First-principles data

We ran r2SCAN on CsAmW₂O₈ (C2/c, #15) and found that its ⟨V_Bader⟩(Cs) is 29.2 Å^3, its ⟨V_Bader⟩(Am) is 17.5 Å^3, its ⟨V_Bader⟩(W) is 9.2 Å^3 and its ⟨V_Bader⟩(O) is 13.3 Å^3. We ran r2SCAN+rVV10 on C₁₃H₁₂CuN₂O₈ (P1̄, #2) and found that its ⟨V_Bader⟩(N) is 12.2 Å^3, its ⟨V_Bader⟩(H) is 4.1 Å^3, its ⟨V_Bader⟩(Cu) is 10.8 Å^3, its ⟨V_Bader⟩(C) is 8.6 Å^3 and its ⟨V_Bader⟩(O) is 17.3 Å^3. When KHgSbBr₆ (P312, #149) is calculated with r2SCAN+rVV10, the ⟨V_Bader⟩(K) is 22.1 Å^3, the ⟨V_Bader⟩(Hg) is 21.1 Å^3, the ⟨V_Bader⟩(Sb) is 20.6 Å^3 and the ⟨V_Bader⟩(Br) is 40.4 Å^3. When DyRh₂Zn₂₀ (Fd3̄m, #227) is calculated with r2SCAN, the ⟨V_Bader⟩(Dy) is 16.3 Å^3, the ⟨V_Bader⟩(Rh) is 17.2 Å^3 and the ⟨V_Bader⟩(Zn) is 14.7 Å^3. When CaNi2TeO6 (R3) is calculated with r2SCAN+U, the ⟨V_Bader⟩(Ca) is 11.2 Å^3, the ⟨V_Bader⟩(Ni) is 9.3 Å^3, the ⟨V_Bader⟩(Te) is 8.8 Å^3 and the ⟨V_Bader⟩(O) is 12.7 Å^3. We ran r2SCAN on CoCr₂Te₄ (C2/m, #12) and found that its ⟨V_Bader⟩(Co) is 13.0 Å^3, its ⟨V_Bader⟩(Cr) is 12.2 Å^3 and its ⟨V_Bader⟩(Te) is 31.2 Å^3. When LaSc₂NiRh₂Sn₃ (Amm2, #38) is calculated with r2SCAN, the ⟨V_Bader⟩(La) is 20.0 Å^3, the ⟨V_Bader⟩(Sc) is 11.7 Å^3, the ⟨V_Bader⟩(Ni) is 16.1 Å^3, the ⟨V_Bader⟩(Rh) is 24.3 Å^3 and the ⟨V_Bader⟩(Sn) is 23.5 Å^3. When HfMoAl (Amm2) is calculated with r2SCAN, the ⟨V_Bader⟩(Hf) is 15.9 Å^3, the ⟨V_Bader⟩(Mo) is 23.0 Å^3 and the ⟨V_Bader⟩(Al) is 13.7 Å^3. When C₃₀H₂₈S₂ (P1̄, #2) is calculated with r2SCAN+rVV10, the ⟨V_Bader⟩(C) is 10.6 Å^3, the ⟨V_Bader⟩(H) is 6.6 Å^3 and the ⟨V_Bader⟩(S) is 27.1 Å^3. When Ti3BO (Cmcm) is calculated with r2SCAN, the ⟨V_Bader⟩(Ti) is 10.7 Å^3, the ⟨V_Bader⟩(B) is 15.5 Å^3 and the ⟨V_Bader⟩(O) is 9.8 Å^3. When Sr₂MgGa (P4/mmm, #123) is calculated with r2SCAN, the ⟨V_Bader⟩(Sr) is 23.1 Å^3, the ⟨V_Bader⟩(Mg) is 43.3 Å^3 and the ⟨V_Bader⟩(Ga) is 41.3 Å^3. When LaNbGa (P4/nmm, #129) is calculated with r2SCAN, the ⟨V_Bader⟩(La) is 27.4 Å^3, the ⟨V_Bader⟩(Nb) is 19.7 Å^3 and the ⟨V_Bader⟩(Ga) is 27.2 Å^3. When Zr₂Pd₃Pt₃ (Pmmm, #47) is calculated with r2SCAN, the ⟨V_Bader⟩(Zr) is 11.9 Å^3, the ⟨V_Bader⟩(Pd) is 16.2 Å^3 and the ⟨V_Bader⟩(Pt) is 18.8 Å^3. We ran r2SCAN+rVV10 on BaSrRhIn (R3m) and found that its ⟨V_Bader⟩(Ba) is 43.8 Å^3, its ⟨V_Bader⟩(Sr) is 41.1 Å^3, its ⟨V_Bader⟩(Rh) is 35.5 Å^3 and its ⟨V_Bader⟩(In) is 32.0 Å^3. We ran r2SCAN on Pd₇Cu₄Ga (P3̄m1, #164) and found that its ⟨V_Bader⟩(Pd) is 15.6 Å^3, its ⟨V_Bader⟩(Cu) is 11.1 Å^3 and its ⟨V_Bader⟩(Ga) is 11.0 Å^3. When CaMgTl₂ (Fm3̄m, #225) is calculated with r2SCAN, the ⟨V_Bader⟩(Ca) is 14.8 Å^3, the ⟨V_Bader⟩(Mg) is 9.8 Å^3 and the ⟨V_Bader⟩(Tl) is 39.6 Å^3.